Computed values

* SrPr2Sc2O7 (Cmc21): r2SCAN+rVV10, without spin-orbit coupling, averaged at 300 K, over all directions mean hole mass 1.91 mₑ
* Ba2CaMoO6 (I4/m): r2SCAN+rVV10, without spin-orbit coupling, averaged at 300 K, over all directions mean hole mass 2.99 mₑ
* Ba6WH6O6 (R-3): r2SCAN+rVV10, without spin-orbit coupling, averaged at 300 K, over all directions mean hole mass 0.89 mₑ